Computed values

A neutral O vacancy (site 2 of 3) in NaLiTaNbO6 in C2 (30-atom cell) was studied in GGA-PBEsol, where its computed largest energy gap near the Fermi level equals 2.699 eV and its computed gap between the highest occupied and lowest unoccupied levels equals 1.039 eV. Within optB88-vdW, substitutional Bi on the Ti site (Bi_Ti) in SnTiS4 in P2/m (substitution level 1/4) is found to have a density of states within about 0.4 eV of the Fermi energy of 0.245 states/eV per atom.